When Nb2ZnC in P63/mmc is calculated with PBEsol+DMFT, the highest long-lived on-site d-electron moment in the paramagnetic (PM) phase is 0.054 Bohr magnetons, the highest instantaneous on-site magnetic moment of the d electrons is 1.708 Bohr magnetons and the quasiparticle mass enhancement 1/Z is 1.090.
When Sr4CoAu in #123 is calculated with PBEsol+DMFT, the highest long-lived on-site d-electron moment in the paramagnetic (PM) phase is 0.676 Bohr magnetons, the highest instantaneous on-site magnetic moment of the d electrons is 1.262 Bohr magnetons and the quasiparticle mass enhancement 1/Z is 1.889.
When 2H-molybdenum ditelluride is calculated with PBEsol+DMFT, the highest long-lived on-site d-electron moment in the paramagnetic (PM) phase is 0.028 Bohr magnetons and the highest instantaneous on-site magnetic moment of the d electrons is 1.787 Bohr magnetons.
We ran PBEsol+DMFT on BaMnGa2Ge in #123 ((100) plane strained biaxially by -1.2%) and found that its highest long-lived on-site d-electron moment in the paramagnetic (PM) phase is 0.318 Bohr magnetons, its highest instantaneous on-site magnetic moment of the d electrons is 1.970 Bohr magnetons and its quasiparticle mass enhancement 1/Z is 1.249.